First-principles data

formula  space group  system  theory  off-site displacement of N relative to the nearest Pd site of the defect-free lattice [Å]
Al3Pd2  P-3m1, #164  N at a vacancy of Pd near Pd on Al's site, replacing one 2d Al atom  r2SCAN meta-GGA  1.37